Computed values

KRbTe (P4/nmm, #129), (100) surface plane
functional: r2SCAN+rVV10
surface energy: 0.3 J/m2

Nd3N2 (P-3m1, #164), (0001) surface plane
functional: r2SCAN meta-GGA
surface energy: 0.8 J/m2

ZnYGe (P6_3/mmc, #194), (10-14) surface plane
functional: r2SCAN+rVV10
surface energy: 1.4 J/m2

InLa4Sb2 (I-42d, #122), (211) surface plane
functional: r2SCAN+rVV10
surface energy: 1.0 J/m2